Simulation summary

An N atom (bonded to N, and to N of the surface) of intact adsorbed N2O on clean GaN(10-10) (areal coverage of 1.01 per square nanometer) was studied in r2SCAN on r2SCAN+rVV10 geometries, where its ground-state Bader charge of N equals -0.16 e, its final-state partial charge on N from Bader analysis, including the charge of the core hole equals -0.42 e and its screening electrons gained by the adsorbate with the core hole (Bader count, which overstates charge transfer) equals 0.57.